Compound	Symmetry	Case	Theory	Remark	Result	measured
YCuF6	R-3m	-	DFT-PBEsol	-	average volume per atom 10.9 Å3/atom	-
CrIr3	Cmcm	-	SevenNet-l3i5 (machine-learned potential)	-	ΔHf -0.25 eV atom⁻¹	-
Ti5SSe8Te	P3m1	-	rev-vdW-DF2	-	average volume per atom 21.7 Å3/atom	-
Pb5CdSeTe5	P3m1	on the lattice of Pb5ZnSeTe5	TPSSh	-	computed band gap Eg 1.00 eV	-
RbKC2O2	Cmcm	-	DFT-HSE06	-	computed min. direct gap 3.424 eV	-
Zn2Hg2SSe2Te	Amm2	-	DFT-PBEsol	-	589 nm reflectivity 33.99 %; index of refraction at 589 nm 3.482; extinction coefficient at 589 nm 1.007; index of refraction at 193 nm 2.027; extinction coefficient at 193 nm 2.140	-
Bi9Se4S2	P-1	-	DFT-PBEsol	-	computed band gap Eg 0.00 eV	-
LaAsO4	I41/a	-	DFT-r2SCAN	-	ΔHf -2.60 eV atom⁻¹	LaAsO4 (P21/c): formation enthalpy -1556.9 kJ/mol (298 K)
PdIn6	P4/mmm	-	TPSS	-	density of states N(E) averaged over approximately EF ± 0.2 eV 0.492 states/eV per atom	-
HfZrTa2NbC5	Imm2	biaxially strained by +3% in the (001) plane	DFT (LDA)	-	density of states N(E) averaged over approximately EF ± 0.2 eV 0.324 states/eV per atom	-
Cd2SSe	P3m1	-	DFT-PBEsol	-	lattice constant a 4.215 Å; cell length c 6.884 Å; ρ_calc 5.265 g/cm3; ⟨dNN⟩ 2.555 Å	-
Li2GeI4	I4/mmm	-	BEEF-vdW	-	min. optical phonon freq. at Γ (imag. as negative) -183.8 cm⁻¹	-
Y2ZnSnO6	C2/m	constrained to the Y2ZnPtO6 lattice	DFT-r2SCAN	doubtful	directional harmonic mean hole mass ⟨1/mh*⟩⁻¹ 0.954 m₀	-
LiSb3O4Br2	Amm2	-1% biaxial strain in the (100) plane	MACE-MPA-0 (machine-learned potential)	-	strain energy 1.255 meV atom⁻¹; mean in-plane stress σ∥ (positive = tensile) -1.126 GPa	-
Ti2NbVO8	P2/m	-	AM05	-	density of states N(E) averaged over approximately EF ± 0.4 eV 0.368 states/eV per atom; spin polarization P close to the Fermi level 67.80 %; maximum local spin moment 1.465 μ_B	-
Ti5As3	P63/mcm	-	DFT-r2SCAN	-	ΔHf -0.97 eV atom⁻¹	-
UCo2Si2	Fmmm	-	DFT-PBEsol	-	lattice constant a 5.418 Å; b lattice parameter 5.423 Å; cell length c 9.481 Å; ρ_calc 9.824 g/cm3; ⟨dNN⟩ 2.399 Å	-
FeRuZn6	Cmcm	shear strain of +0.75% between the [010] and [001] directions	DFT-HSE06	-	computed band gap Eg 0.00 eV	-
LiAs3O8	C2/m	biaxially strained by -3% in the (001) plane	GW (G0W0 from HSE06)	-	computed min. direct gap 5.114 eV	-
Mo2B	P-31m	-	DFT-HSE06	doubtful: it includes the strain energy of another functional's geometry	ΔHf -0.13 eV atom⁻¹	Mo2B (I4/mcm): formation enthalpy -25.5 kcal/mol (298 K)
Ga4NP2As	P3m1	-	WC	-	density of states N(E) averaged over approximately EF ± 0.2 eV 0.066 states/eV per atom	-
SrMnGa	P4/nmm	-	PBEsol+DMFT	-	computed band gap Eg 0.00 eV	-
NiCo2Cu2Al	Imm2	-	HSEsol	-	computed band gap Eg 0.00 eV	-
AuAgCl6	P312	pressure: 0.5 GPa	ωB97X	doubtful	computed min. direct gap 5.622 eV	-
Ba2ZnSeO6	Fm-3m	uniaxial strain ∥ [001]: +2.4%, transverse dimensions constant	BEEF-vdW	-	strain energy 2.338 meV atom⁻¹; uniaxial stress (tension positive) 2.595 GPa	-
LiLa2NbO6	P21/c	-	r2SCAN+D3(BJ)	-	computed band gap Eg 3.96 eV	-
RhCu3	I4/mmm	shear strain of +3.6% between the [100] and [001] directions	MS-B86bl	-	density of states N(E) averaged over approximately EF ± 0.2 eV 0.699 states/eV per atom; average band velocity magnitude at EF 2.131 10⁵ m/s	-
delafossite CuInO2	R-3m	shear strain of +4.5% between the [1-100] and [11-20] directions	HISS	-	computed min. direct gap 3.663 eV; strain energy 5.352 meV atom⁻¹; τ 2.824 GPa	-
BaIn2O4	P21/m	-	DFT-r2SCAN	-	directional harmonic mean hole mass ⟨1/mh*⟩⁻¹ 1.472 m₀	-
B5N3As2	Cm	biaxially strained by +1% in the (001) plane	v2-sregTM	-	computed band gap Eg 0.17 eV	-
In2Sc3Ga2N7	I4mm	-	vdW-DF-C09	-	computed band gap Eg 0.27 eV	-
MoPt3Cu2	P4/mmm	-1% biaxial strain in the (001) plane	r2SCAN-L	doubtful	density of states N(E) averaged over approximately EF ± 0.2 eV 0.598 states/eV per atom	-